Within HSE06, CdO2S2Zn3 (#5) ((001)-plane biaxial strain: +3%, cell clamped out of plane) is found to have a calculated Eg of 1.92 eV. Within ωB97X, CaPbTe2 (#123) is found to have a calculated Eg of 5.12 eV.